First-principles data

Within r2SCAN, with independent particles, rhombohedral Ba$_{2}$CsPd$_{2}$Si$_{15}$ (space group R3) (gap: HSE06) is found to have an absorber thickness for OD = 3 at λ = 193 nm of 47 nm, a 193 nm refractive index (RI) of the film of 1.00 and an extinction coefficient κ of the film at a wavelength of 193 nm of 2.38.

hexagonal BaNSbSr$_{2}$ (space group P6$_{3}$/mmc) (gap: HSE06) was studied in r2SCAN with the gap of HSE06, with independent particles, where its absorber thickness for OD = 3 at λ = 193 nm equals 70 nm, its 193 nm refractive index (RI) of the film equals 1.18 and its extinction coefficient κ of the film at a wavelength of 193 nm equals 1.59.

Within PBEsol, with independent particles, Hg3In6P5S4 (space group I-4m2) (gap: HSE06) is found to have an absorber thickness for OD = 3 at λ = 193 nm of 53 nm, a 193 nm refractive index (RI) of the film of 1.46 and an extinction coefficient κ of the film at a wavelength of 193 nm of 2.04.